Simulation summary

| Compound | System | Method | Remark | Result |
|---|---|---|---|---|
| subsurface C interstitial at the Rh(211) stepped surface | C areal density 1.4 nm⁻², energetically preferred site between 2.15 and 4.3 Å deep | RPBE on rescaled rev-vdW-DF2 geometries | the same calculation in rev-vdW-DF2 missed its lab check on pure metals | C absorption energy relative to CH4(g) − 2 H2(g) (negative if exothermic) 2.30 eV; energy relative to the adsorbed state C* 1.07 eV |
| subsurface interstitial B under the Si-terminated NbSi2(10-12) surface | 1.0 B atoms/nm², most stable site 2.15 to 4.3 Å deep | rev-vdW-DF2 | this method missed its lab check on pure metals | absorption energy of B relative to BH3(g) − 3/2 H2(g) (negative = exothermic) -0.74 eV; energy relative to the adsorbed state B* 0.44 eV |
| subsurface S_i in TaSi2(10-12) (Si termination) | S areal density 1.0 nm⁻², energetically preferred site between 2.15 and 4.3 Å deep | RPBE on rescaled rev-vdW-DF2 geometries | the same calculation in rev-vdW-DF2 missed its lab check on pure metals; a host atom moved far off its site; metastable, as a structure with a displaced host atom lies over 1 eV lower | absorption energy (S referenced to gas-phase H2S − H2, negative = exothermic) 4.74 eV; energy relative to the adsorbed state S* 6.44 eV |
| interstitial O beneath the Si-terminated (10-11) surface of hexagonal MoSi2 | 1.4 O nm⁻², minimum-energy subsurface site no deeper than 2.15 Å | r²SCAN+rVV10 on rescaled rev-vdW-DF2 geometries | the same calculation in rev-vdW-DF2 missed its lab check on pure metals; a host atom moved far off its site | absorption energy (O referenced to gas-phase H2O − H2, negative = exothermic) 1.40 eV; energy relative to the adsorbed state O* 2.54 eV |
| interstitial F beneath the Ni-terminated (100) surface of δ-Ni2Si | in the b < a < c setting, F surface density 1.9 atoms/nm², most stable site in the first 2.15 Å below the surface | RPBE on rescaled rev-vdW-DF2 geometries | the same calculation in rev-vdW-DF2 missed its lab check on pure metals; the clean slab may be magnetic | absorption energy of fluorine with respect to gaseous HF minus half a molecule of H2 (negative values are exothermic) 2.89 eV |
| subsurface interstitial H under the W(110) surface | 1.8 H atoms/nm², most stable site 2.15 to 4.3 Å deep | rev-vdW-DF2 | - | H solution energy relative to half a gas-phase H2 molecule (negative if exothermic) 0.95 eV |
| B at a subsurface interstitial site of Cu(100) | 1.7 B nm⁻², minimum-energy subsurface site no deeper than 2.15 Å | r²SCAN+rVV10 on rescaled rev-vdW-DF2 geometries | the same calculation in rev-vdW-DF2 missed its lab check on pure metals; a host atom moved far off its site; metastable, as a structure with a displaced host atom lies lower | absorption energy of B relative to BH3(g) − 3/2 H2(g) (negative = exothermic) 0.33 eV; energy relative to the adsorbed state B* 0.49 eV |
| subsurface interstitial H under the Nb(110) surface | 1.6 H atoms/nm², most stable site 2.15 to 4.3 Å deep | r²SCAN+rVV10 on rescaled rev-vdW-DF2 geometries | - | H solution energy relative to half a gas-phase H2 molecule (negative if exothermic) -0.54 eV |